Computed values

We ran HSE06 on KRbSnCl6 [P3m1] and found that its average volume per atom is 31.1 Å³ per atom. When GaAl4N2P3 [I-4m2] (-1.6% biaxial strain in the (001) plane) is calculated with r²SCAN, the cell parameter a is 3.522 angstrom, the c lattice constant is 25.06 angstrom, the D_calc is 3.190 g/cm3, the average nearest-neighbor distance ⟨d_NN⟩ is 2.110 angstrom, the shortest Ga nearest-neighbour distance is 2.280 angstrom and the longest Ga–neighbour distance in the first coordination sphere is 2.280 angstrom. We ran GGA-PBEsol on CaRhZn [Imma] and found that its mean density of states in a window of roughly ±0.2 eV centred on E_F is 0.499 states/eV per atom, its Hill-averaged shear modulus G_H is 38.58 GPa, its Hill Young's modulus E_H is 102.1 GPa, its unscreened plasma energy averaged over polarisation directions is 3.774 eV, its direction-averaged ρλ is 16.30 10⁻¹⁶ Ω m² and its ν_H is 0.323. We ran GGA-PBEsol on Mg2Zr3O8 [C2/m] and found that its B_0 is 123 GPa. When RuCuAl6 [Fm-3m] is calculated with LDA (remark: without LO-TO splitting), the highest Γ-point phonon frequency is 397 cm-1. We ran HSE06 on SrMg2PAs [P3m1] and found that its B_0 is 55 GPa. We ran r²SCAN on ordered Sc0.75In0.25N [Pm-3m] (-3% uniaxial strain along [111]) and found that its theoretical lowest direct band-gap energy E_dir is 0.905 eV. When LuCuCd [P63/mmc] is calculated with HISS, the B_0 is 70 GPa. We ran MACE-MPA-0 (machine-learned potential) on Sr2AuAs [R3m] (remark: without LO-TO splitting) and found that its highest Γ-point phonon frequency is 146 cm-1. When Cu3SeF2 [Immm] (on the lattice of Ag3SeF2) is calculated with r²SCAN (remark: without LO-TO splitting), the highest Γ-point phonon frequency is 235 cm-1. When YLaPdCu [F-43m] is calculated with WC, the theoretical VBM–CBM gap is 0.00 eV. We ran GW (G0W0@r²SCAN) on ordered AlAs0.4Sb0.6 [R3m] (on the lattice of Ga5As2Sb3) and found that its theoretical lowest direct band-gap energy E_dir is 1.430 eV.